formula, case, theory, remark, "binding energy of the defect to the domain wall, positive for attraction [eV]", absolute energy difference between the two domains [eV]
Sr in place of Hf at the 180° domain wall on (010) in polar orthorhombic (Pca21) HfO2, "with the tetragonal pattern reversed and the polar layers in register, which is locally Pbca, charge -2, defect at (0, 0, 0) of the non-polar parent's cell, one defect per 106 Å² of wall", r²SCAN on r²SCAN+rVV10 geometries, "not checked against measurements; uncorrected for its images' field, which can attract the wall", 0.110, 0.001
Na dopant on the Ba sublattice at the (100)-plane 180° domain wall in tetragonal BaTiO3, "epitaxially strained to SrTiO3 (a and b fixed), charge state q = -1, defect at fractional coordinates (0, 0, 0) of the non-polar parent cell, one defect per 65 Å² of wall", PBEsol on r²SCAN+rVV10 geometries, "not checked against measurements; the defect partly reverses its neighbours; uncorrected for its images' field, which can attract the wall", 0.000, 0.000
vacancy on the O sublattice at the 180° ferroelectric domain wall on (010) in polar orthorhombic (Pca2₁) HfO2, "tetragonal order parameter reversed, polar layers unshifted, local Pbca symmetry, defect charge +2, position (0.25, 0.75, 0.25) in the nonpolar reference cell, O site with CN = 3, one defect per 53 Å² of DW", r²SCAN on r²SCAN+rVV10 geometries, "not checked against measurements; uncorrected for its images' field, which can attract the wall", -0.002, 0.000
W in place of Ti at the 180° domain wall on (100) in tetragonal PbTiO3, "with a and b clamped to SrTiO3, charge +2, defect at (0.5, 0.5, 0.5) of the non-polar parent's cell, one defect per 65 Å² of wall", r²SCAN+rVV10, "not checked against measurements; uncorrected for its images' field, which can attract the wall", 0.039, 0.001
substitutional Na on the Li site at the 180° (11-20) domain wall of LiNbO3 (R3c), "Y-type domain wall, defect charge 0, position (0.25, 0.25, 0.25) referred to the paraelectric parent's rhombohedral cell, one defect per 82 Å² in the wall plane", r²SCAN on r²SCAN+rVV10 geometries, not checked against measurements, 0.020, 0.000
Nb dopant on the Ti sublattice at the (110)-plane 180° domain wall in tetragonal PbTiO3, "epitaxially strained to SrTiO3 (a and b fixed), charge state q = +1, defect at fractional coordinates (0.5, 0.5, 0.5) of the non-polar parent cell, one defect per 91 Å² of wall", r²SCAN+rVV10, "not checked against measurements; uncorrected for its images' field, which can attract the wall", 0.059, 0.000
Fe in place of Al at the 180° domain wall on (10-10) in wurtzite AlN, "the zigzag inversion boundary IDB*, charge 0, one defect per 93 Å² of wall", HSE06 on r²SCAN+rVV10 geometries, not checked against measurements, 0.020, 0.000
Hf on the Al site at the 180° domain boundary on the (10-10) plane in wurtzite AlN, "zigzag IDB*, -2% biaxial strain perpendicular to c, q = +1, 92 Å² of wall per defect", PBEsol on r²SCAN+rVV10 geometries, "not checked against measurements; uncorrected for its images' field, which can attract the wall", 0.023, 0.000
Si on the Al site at the 180° domain boundary on the (11-20) plane in wurtzite AlN, "armchair IDB, charge state q = +1, defect coverage of 1 per 107 Å² of domain wall", LDA on r²SCAN+rVV10 geometries, "not checked against measurements; uncorrected for its images' field, which can attract the wall", 0.038, 0.000
proton bound to O at the 180° domain wall on (100) in tetragonal BaTiO3, "epitaxially strained to SrTiO3 (a and b fixed), charge state q = +1, defect at fractional coordinates (0, 0.5, 0.5) of the non-polar parent cell, one defect per 65 Å² of wall", LDA on r²SCAN+rVV10 geometries, "not checked against measurements; uncorrected for its images' field, which can attract the wall", 0.016, 0.000
Hf_Zr at the 180° domain wall on (100) in polar orthorhombic Hf0.5Zr0.5O2 (space group Pca2_1), "with the tetragonal pattern reversed and the polar layers in register, cations ordered in planes that alternate along c, charge 0, defect at (0.5, 0, 0.5) of the non-polar parent's cell, one defect per 51 Å² of wall", r²SCAN on r²SCAN+rVV10 geometries, not checked against measurements, 0.004, 0.001
Sc in place of Al paired with a vacancy of N at the 180° domain wall on (11-20) in wurtzite AlN, "the armchair inversion boundary, charge +1, defect at (0.333, 0.667, 0) and (0.333, 0.667, -0.5) of the non-polar parent's cell, one defect per 107 Å² of wall", LDA on r²SCAN+rVV10 geometries, "not checked against measurements; uncorrected for its images' field, which can attract the wall", 0.209, 0.193
Mg on the Al site at the 180° domain boundary on the (10-10) plane in wurtzite AlN, "zigzag IDB*, +2% biaxial strain perpendicular to c, q = -1, 93 Å² of wall per defect", PBEsol on r²SCAN+rVV10 geometries, "not checked against measurements; uncorrected for its images' field, which can attract the wall", 0.113, 0.000
Ba in place of Hf at the 180° domain wall on (010) in polar orthorhombic (Pca21) Hf0.5Zr0.5O2, "with the tetragonal pattern reversed and the polar layers in register, which is locally Pbca, cations ordered in planes that alternate along c, charge -2, defect at (0, 0, 0) of the non-polar parent's cell, one defect per 53 Å² of wall", HSE06 on r²SCAN+rVV10 geometries, "not checked against measurements; uncorrected for its images' field, which can attract the wall", 0.181, 0.000
vacancy on the O sublattice at the 180° ferroelectric domain wall on (010) in polar orthorhombic (Pca2₁) ZrO2, "tetragonal order parameter reversed, polar layers unshifted, local Pbca symmetry, defect charge +2, position (0.25, 0.25, 0.25) in the nonpolar reference cell, O site with CN = 4, one defect per 54 Å² of DW", r²SCAN on r²SCAN+rVV10 geometries, "not checked against measurements; uncorrected for its images' field, which can attract the wall", 0.000, 0.000
missing Zn atom at the 180° domain boundary on (21-30) in wurtzite-phase ZnO, "IDB* model, kink interval 2½ cells, step mechanism: kink motion, charge: -2, wall area per defect: 89 Å²", PBEsol on r²SCAN+rVV10 geometries, "not checked against measurements; uncorrected for its images' field, which can attract the wall", 0.340, 0.000